Simulation summary

r2SCAN meta-GGA run on NiRhPdSn in I-4m2 finished: ΔHf = -0.29 eV atom⁻¹
r²SCAN+U run on manganese(II) selenate (MnSeO4) in Cmcm finished: ΔHf = -1.31 eV atom⁻¹
r2SCAN meta-GGA run on Y2NiSn in P21/m finished: ΔHf = -0.62 eV atom⁻¹
r2SCAN meta-GGA run on ZrMnSi2 in Immm finished: ΔHf = -0.65 eV atom⁻¹
r2SCAN meta-GGA run on La3Au4Al2 in C2/m finished: ΔHf = -0.86 eV atom⁻¹
r²SCAN+U run on CuMn5(PO4)6 in P1 finished: ΔHf = -2.17 eV atom⁻¹
r2SCAN meta-GGA run on Li3Mg2PuO6 in C2/m finished: ΔHf = -2.66 eV atom⁻¹
r2SCAN meta-GGA run on CaBiO2Br in P21/m finished: ΔHf = -2.12 eV atom⁻¹
r²SCAN+rVV10 run on Rb2BaCaBr6 in P21/c finished: ΔHf = -2.23 eV atom⁻¹
r²SCAN+rVV10 run on K2NpCl6 in C2/m finished: ΔHf = -2.29 eV atom⁻¹
r2SCAN meta-GGA run on LaAuAs in P3m1 finished: ΔHf = -1.12 eV atom⁻¹
r2SCAN meta-GGA run on Ti2TaPt in P42/mmc finished: ΔHf = -0.65 eV atom⁻¹
r2SCAN meta-GGA run on HfWMn4 in F-43m finished: ΔHf = 0.02 eV atom⁻¹
r2SCAN meta-GGA run on TaCoNi4 in F-43m finished: ΔHf = -0.18 eV atom⁻¹
r2SCAN meta-GGA run on ZrPTe in Immm finished: ΔHf = -1.06 eV atom⁻¹
r²SCAN+U run on Li2MnWO6 in R3 finished: ΔHf = -2.16 eV atom⁻¹
r²SCAN+rVV10 run on K2Cu2ThTe4 in C2/m finished: ΔHf = -1.00 eV atom⁻¹
r2SCAN meta-GGA run on Sr5C4S in Cm finished: ΔHf = -0.52 eV atom⁻¹
r²SCAN+U run on CuFe(PO4)2 in R3 finished: ΔHf = -1.89 eV atom⁻¹
r2SCAN meta-GGA run on Y3Pt8Cu in R3m finished: ΔHf = -0.96 eV atom⁻¹
r²SCAN+rVV10 run on C7H7ClN4O in P-1 finished: ΔHf = -0.04 eV atom⁻¹
r2SCAN meta-GGA run on Sc4Rh2PtZn in R-3m finished: ΔHf = -0.95 eV atom⁻¹
r2SCAN meta-GGA run on AgCu3Pd4O12 in Im-3 finished: ΔHf = -0.49 eV atom⁻¹
r2SCAN meta-GGA run on Ni2PdPtGe2 in P4mm finished: ΔHf = -0.41 eV atom⁻¹
r2SCAN meta-GGA run on RhSbO4 in Imma finished: ΔHf = -1.16 eV atom⁻¹
r2SCAN meta-GGA run on AgMgVO4 in I-4 finished: ΔHf = -2.18 eV atom⁻¹
r²SCAN+rVV10 run on C12H38B4N2O6 in P-1 finished: ΔHf = -0.32 eV atom⁻¹
r2SCAN meta-GGA run on Mg4Rh2PdAg in R-3m finished: ΔHf = -0.50 eV atom⁻¹
r²SCAN+U+rVV10 run on KLiMnBr6 in P312 finished: ΔHf = -1.15 eV atom⁻¹
r²SCAN+U run on LiY2MoO6 in P21/c finished: ΔHf = -3.05 eV atom⁻¹
r2SCAN meta-GGA run on Hf3PdZn2 in P4mm finished: ΔHf = -0.38 eV atom⁻¹
r2SCAN meta-GGA run on YFePd6 in P4/mmm finished: ΔHf = -0.49 eV atom⁻¹